Calculated properties

We ran MACE-MPA-0 (machine-learned potential) on Ir2MnGa (space group P4/mmm) (on the lattice of Ir2ZnGa) and found that its softest optical mode frequency at q = 0 (negative if unstable) is 101.1 cm^-1.

We ran r²SCAN on Pb3Sn2Se4Te (space group R3m) (+6.75% shear strain between [0001] and [1-100]) (remark: doubtful: the cells may differ in a second way, such as a distortion that only some of them made, so their differences needn't come from the stated change) and found that its E(ε) − E(0) is 13.28 meV/atom and its shearing stress is 2.440 GPa.

We ran GGA-PBEsol on LiTaIrGa (space group F-43m) and found that its calculated energy gap is 0.8 eV.

When CdIr2Sn2 (space group P-3m1, no. 164) is calculated with GGA-PBEsol, the bulk modulus K is 149 GPa.

When strontium yttrate (SrY2O4) (space group Fd-3m, no. 227) is calculated with PET-MAD-S 1.6+D3(BJ) (machine-learned potential), the bulk modulus K is 113 GPa.

When TiRu2 (space group P-6m2) is calculated with GGA-PBEsol, the volumetric mass density is 9.836 g/cm3, the average distance from each atom to its closest neighbor is 2.615 Å, the length of lattice vector a is 2.762 Å, the c-axis lattice parameter is 12.78 Å and the average distance from the Ti site to its 12 nearest neighbors is 2.724 Å.

We ran SCAN0 on SnSi5 (space group I-4m2) (at 3 GPa) and found that its calculated direct gap E_g,dir is 1.712 eV.

When Ge3Si2C (space group P3m1, no. 156) is calculated with DFT-LDA, the softest optical mode frequency at q = 0 (negative if unstable) is 73.67 cm^-1.